Computed values

Within HSE06 on r2SCAN geometries, an O atom (bonded to 3 Ga; 2.12 Å from the defect) at an O vacancy (charge +2; the missing O was bonded to 2 Ga and 2 Zn; nearest metals Ga at 2.2 Å, Ga at 2.4 Å, Zn at 2.5 Å, Zn at 2.8 Å and Ga at 3.4 Å) in a-GaZnO (Ga:Zn = 5:1) (remark: such values missed their lab check; a learned potential made the glass) is found to have a ¹⁷O quadrupole coupling C_Q (eQV_zz/h) of 6.00 MHz. Within rev-vdW-DF2 with HSE06 band edges, a Pb atom occupying a Ga lattice site (Pb<sub>Ga</sub>) in GaAl<sub>7</sub>N<sub>8</sub> (gallium aluminum nitride) (space group Cm, No. 8) (ordered alloy, chemical potentials referenced to the elemental phases) (remark: not checked against measurements) is found to have a defect formation energy at mid-gap of 4.53 eV and a defect charge state q (E<sub>F</sub> at midgap) of 1 e. A pair made of a S substitutional and a C substitutional (S<sub>Ge</sub>–C<sub>Ge</sub>) in Ge (at the measured lattice, charge +1, C3v symmetry, atom: the defect's C, with 3 Ge as neighbours) was studied in DFT-r2SCAN, where its Einstein wavenumber ν̃_E in the stiffest direction with the remaining atoms held fixed equals 599 cm-1, its Einstein wavenumber along the intermediate principal axis (all other atoms fixed) equals 599 cm-1 and its ν̃_E (softest axis, all other atoms fixed) equals 311 cm-1. Mg on Hf's site next to S on O's site in monoclinic HfO2 (space group P21/c) (charge -1, spin 1/2, on the O site with 3 Hf at a mean 2.08 Å, about C1 symmetry, nucleus: O with 4 Hf at 2.14 to 2.23 Å, 2.9 Å from the atom with the most spin) was studied in DD-PBE0 on HSE06 geometries (remark: this charge is never the stable one), where its isotropic ¹⁷O hyperfine constant A<sub>iso</sub> equals -9.72 MHz, its anisotropic part b of the ¹⁷O hyperfine interaction (A∥ = a<sub>iso</sub> + 2b) equals -4.78 MHz, its quadrupolar coupling constant χ of oxygen-17 equals -0.60 MHz and its net unpaired spin inside the atomic Voronoi polyhedron equals 0.032 electrons. a regular As-As bond with added NH near the interface of Al2O3 on As-terminated GaAs(001) (1.0 Å deep in GaAs, interface 1, top As-terminated GaAs(001)/Al<sub>2</sub>O<sub>3</sub> interface) was studied in DFT-r2SCAN (remark: one site in one model; one charge is only metastable; a lower structure may be missing; the passivant doesn't stay bonded at the defect; the defect moves or rebonds away from this site; the same calculation in HSE06 missed its lab check), where its thermodynamic charge transition level ε(+1/0) referenced to the GaAs valence band maximum equals -1.06 eV. An O atom (bonded to 2 In and 2 Zn; 3.49 Å from the defect) at an O vacancy (charge 0; the missing O was bonded to 2 In, 1 Ga and 1 Zn; nearest metals In at 2.3 Å, In at 2.4 Å, Zn at 2.5 Å, Ga at 3.0 Å and Zn at 3.2 Å) in amorphous multicomponent oxide with In, Ga and Zn cations in a mole ratio of 2:1:3 was studied in LAK on r2SCAN geometries (remark: such values missed their lab check; a learned potential made the glass), where its ¹⁷O quadrupole coupling C_Q (eQV_zz/h) equals -2.49 MHz. A Zn atom (bonded to 4 O; 3.51 Å from the defect) at an O vacancy holding two H (charge 0; as two H on metals; the missing O was bonded to 2 Ga and 1 Zn; nearest metals Ga at 1.8 Å, Ga at 1.9 Å, Zn at 2.4 Å, Zn at 2.6 Å and Ga at 3.4 Å) in a-GaZnO (Ga:Zn = 1:1) was studied in LAK on r2SCAN geometries (remark: such values missed their lab check; a learned potential made the glass; includes a lasting rearrangement of the glass), where its ⁶⁷Zn NMR quadrupolar coupling parameter C_Q equals -16.7 MHz. Within DFT-PBEsol, polar o-Hf<sub>0.5</sub>Zr<sub>0.5</sub>O<sub>2</sub> with 3.12% of the cations replaced by Ba and 1.56% of the O sites left vacant as compensation (coherent with the (111) plane of the polar phase at -1% biaxial strain, in its own most stable orientation, one SQS supercell (Zr<sub>16</sub>Hf<sub>15</sub>BaO<sub>63</sub>)) (remark: not checked against measurements) is found to have a pseudocubic lattice parameter, shortest axis of 5.021 Å, a median of the three pseudocubic lattice parameters of 5.063 Å and a pseudocubic long-axis length of 5.238 Å. Within DFT-PBEsol, the band of the bend of CH bonded to two C (the 5th highest in wavenumber of 9 such; 2 modes per cell) at the reacting site after the step O-H* + SiPh(OMe)3 → O-SiPh(OMe)2* + MeOH on surface-hydroxylated α-Al<sub>2</sub>O<sub>3</sub>(0001) with bridge-bonded OH at an areal density of 15.3 nm⁻² (in-plane cell area of 1.4 nm²) (remark: not checked against measurements; the product may have lower forms; rough, from few k-points) is found to have an in-plane IR intensity per cell (x + y) of 3.6 km/mol. the gas-phase oxygen transfer Ru(cymene) + N2O → RuO(cymene) + N2 (cymene: p-cymene) was studied in ωB97X-D3(BJ) (ωB97X-V for some structures), where its entropy of reaction at 298 K and 1 bar equals -16.9 J/(mol K) and its ZPE contribution to the enthalpy of reaction equals -0.3 kJ/mol. Within transition-state theory on rev-vdW-DF2//r2SCAN+rVV10, the etch step (*O)3Si(OCH3) + H2O(g) → (*O)3Si(OH) + CH3OH(g) (H2O replacing OCH3) on (101) face of α-cristobalite SiO<sub>2</sub> carrying 4.9 OCH<sub>3</sub> per nm² (simulation cell of 1.63 nm²) (remark: r2SCAN+rVV10 missed its lab check on barriers) is found to have a log10 of the forward rate per vacant site (s⁻¹) from the gas at a reactant partial pressure of 1 Torr and 25 °C of -15.5, a log10 of the forward rate per vacant site (s⁻¹) from the gas at a reactant partial pressure of 1 Torr and 250 °C of -8.2, a log10 of the forward rate per vacant site (s⁻¹) from the gas at a reactant partial pressure of 1 Torr and 600 °C of -4.1, a base-10 logarithm of the first-order rate constant in s⁻¹ for reaction of the adsorbed reactant at 25 °C of -12.2, a base-10 logarithm of the first-order rate constant in s⁻¹ for reaction of the adsorbed reactant at 250 °C of -2.3 and a base-10 logarithm of the first-order rate constant in s⁻¹ for reaction of the adsorbed reactant at 600 °C of 2.9. Within r2SCAN+rVV10, the etch step (*Ge)2GeH2 → the surface without it + GeH2(g) (GeH2 leaving; once the site has reacted with 1 H2) on H-terminated Si<sub>0.5</sub>Ge<sub>0.5</sub>(100)-(2×1) with one H per dimer atom (simulation cell of 1.22 nm²) (remark: one random arrangement of the alloy) is found to have an outward surface dipole change per cell from before to after the step, with any gas-phase product removed of -0.05 e Å. Within r2SCAN+rVV10, a single Si atom on suspended single-layer h-BN containing a double vacancy (transition-state structure for through-plane transport) is found to have an E<sub>def</sub>(sheet) of 1.41 eV and a total magnetic moment μ<sub>tot</sub> (spin contribution) of 0.00 μ_B. Within r2SCAN+rVV10 + transition-state theory with a kT/h prefactor, a regular Si-O bond near the interface of SiO2 on GaN(1-100) (1.3 Å into the amorphous SiO2 from interface 1, total charge 0, reaction: Si-O + H2O → Si-OH + H-O) (remark: one path at one site in one model; the bonds that change differ from those named; may include a change elsewhere in the stack; not checked against measurements) is found to have a log10 of the ZPE-corrected forward rate constant in s⁻¹ at 125 °C of -13.1, a log10 of the ZPE-corrected forward rate constant in s⁻¹ at 400 °C of -2.2, a log10(k<sub>rev</sub>/s⁻¹) with zero-point energy correction at 125 °C of -17.6 and a log10(k<sub>rev</sub>/s⁻¹) with zero-point energy correction at 400 °C of -4.9. Within DFT-HSE06, an N vacancy near the interface of Al2SiO5 on GaN(0001) (0.8 Å into the GaN from interface 2, the N face, (000-1), of GaN against Al2SiO5) (remark: one site in one model; shallow levels aren't counted; includes a wider rearrangement of the stack) is found to have a q(E<sub>F</sub> = E<sub>VBM</sub>), GaN of 3 e and a lowest-energy charge state with the Fermi level at the GaN CBM of 1 e. V_O near the interface of amorphous SiO<sub>2</sub> deposited on monolayer MoS<sub>2</sub> (4.5 Å into the amorphous SiO2 from interface 1, total charge 0, reaction: Si-Si + H2 → Si-H + H-Si) was studied in HISS + transition-state theory with a kT/h prefactor (remark: one path at one site in one model; may include a change elsewhere in the stack; not checked against measurements), where its log10 of the ZPE-corrected forward rate constant in s⁻¹ at 125 °C equals -24.3, its log10 of the ZPE-corrected forward rate constant in s⁻¹ at 400 °C equals -8.9, its log10(k<sub>rev</sub>/s⁻¹) with zero-point energy correction at 125 °C equals -25.2 and its log10(k<sub>rev</sub>/s⁻¹) with zero-point energy correction at 400 °C equals -9.4. One chlorine atom captured by a single vacancy in Ti (space group P6<sub>3</sub>/mmc, No. 194) (Cl adjacent to 5 Ti, relative to the vacancy-free host and Cl<sub>2</sub> gas) was studied in PBEsol on rescaled r2SCAN geometries (remark: not checked against measurements), where its solution energy without ZPE correction equals 0.41 eV and its E<sub>sol</sub> incl. r2SCAN ZPE equals 0.44 eV. Within rev-vdW-DF2, CHCHCCHCHCHCC on Rh(100) is found to have a net charge of the adsorbed species by Bader analysis of -0.88 e, a ΔWF on adsorption, 1.16 nm² per adsorbate of -0.73 eV and an upper end of the adsorbate's harmonic vibrational spectrum of 3044 cm-1. Within DFT-PBEsol, a Nb adatom on Pd(111) is found to have a nearest-neighbour distance to Pd at the preferred adsorption site of 2.30 Å, a height above the topmost atom of the clean surface at the most stable adsorption site of 1.52 Å, an atoms-in-molecules (AIM) charge at the lowest-energy site of 1.16 e, an abs(m<sub>s</sub>) of the adatom from Hirshfeld partitioning, lowest-energy adsorption site of 0.00 μ_B and an E<sub>hcp</sub> − E<sub>fcc</sub> of -0.057 eV. Within DFT-PBEsol, interstitial Pt in 3C-SiC (space group F-43m) (charge +2) (remark: from a small supercell, whose images affect the defect strongly) is found to have an on-site spring constant k<sub>min</sub> of platinum in the most compliant direction of 15.2 eV/Å², an intermediate principal value of the onsite force-constant tensor Φ<sub>ii</sub> of the platinum atom of 30.5 eV/Å² and an on-site force constant of Pt along the stiffest direction of 38.3 eV/Å². Within r2SCAN+rVV10, the band of the twist of SiH2 bonded to C and Ge (mixed with the rock of CH3 bonded to Si; one mode per cell) at the reacting site after the step SiH3CH3(g) → SiH2CH3* + H* (at two bonded surface atoms (bare Ge and bare Ge)) on H-terminated Si(110) (apart from the reaction site) (in-plane cell area of 1.3 nm²) (remark: not checked against measurements; the product may have lower forms) is found to have an IR band intensity per simulation cell (electric field along the surface normal) of 0.5 km/mol. Within HSE06 on r2SCAN geometries, a Ga atom (bonded to 4 O; 3.28 Å from the defect) at interstitial H (charge -1; as H on metal; nearest metals Ga at 1.5 Å, Ga at 3.3 Å, Zn at 3.3 Å, Ga at 3.3 Å and Ga at 3.4 Å) in a-GaZnO (Ga:Zn = 2:1) (remark: such values missed their lab check; a learned potential made the glass; usually not the lowest form at this charge; includes a lasting rearrangement of the glass) is found to have a C_Q(⁷¹Ga) of 10.3 MHz. a bilayer of BiTeI (Te-Bi-I from the bottom) with its upper layer shifted 5/6 of the cell's long diagonal from AbC CaB stacking (labels start at the bottom plane, capital letters mark anions, AbC AbC stacking sits at 1/3) was studied in r2SCAN+rVV10 (remark: not checked against measurements), where its stacking energy relative to AbC AbC equals 59.69 meV per unit cell, its interlayer separation measured between the facing planes of atoms equals 3.780 Å and its potential step (top vacuum minus bottom vacuum) equals -759.7 mV. Within DFT-r2SCAN, an O atom (bonded to 4 In; 3.49 Å from the defect) at interstitial H (charge -1; as a hydroxyl; nearest metals In at 2.8 Å, In at 2.9 Å, Ga at 2.9 Å, In at 3.0 Å and In at 3.1 Å) in a-InGaO (In:Ga = 2:1) (remark: such values missed their lab check; a learned potential made the glass; metals trap two of the electrons, and in HSE06 such forms are almost never as stable as charge +1; includes a lasting rearrangement of the glass; the sign means little, as η is near 1) is found to have a ¹⁷O quadrupole coupling C_Q (eQV_zz/h) of 1.72 MHz and a η<sub>Q</sub> of 0.99.